DFT results

rVV10 predicts that an isolated sheet of ZrPtSSe3 (space group Pm, no. 6) (3 ML) (remark: doubtful: the gap is so narrow that the bands may be inverted) has an electron effective mass of 0.63 m₀.
PBEsol predicts that the neutral point defect H_i in ordered BaMg1.5Zn0.5 (space group R-3m, no. 166) (24-atom simulation cell, with respect to the elemental phases) has a ΔE_f of -0.41 eV.
r2SCAN predicts that Ag substituting for Tl (site 2 of 2) in AuTlSb (space group Pna21) (1 in 8) has a ΔE_sub of 0.69 eV.
HSE06 predicts that a neutral La vacancy in LaAuCu4 (space group F-43m) (24-atom cell) has a density of electronic states g(E) within roughly 0.4 eV on either side of the Fermi level of 0.390 states/eV per atom.